Calculated properties

[r2SCAN+D3(BJ)] InAl3As4 (space group Pmm2): theoretical smallest direct gap = 1.708 eV
[vdW-DF-cx] BaSr4O5 (space group C2/m): formation energy = -3.02 eV per atom
[AM05] HfTiN2S (space group I4mm): volume = 18.1 Å³ per atom
[DFT (PBEsol)] NSc2 (space group R-3m): density of states within about 0.2 eV of the Fermi level = 0.861 states/eV per atom, shear modulus (Hill average) = 48.54 GPa, Young's modulus (Hill average) = 125.9 GPa, Drude plasma energy (mean over directions) = 3.012 eV, Drude plasma energy (in the basal plane) = 3.474 eV, Drude plasma energy (along c) = 1.757 eV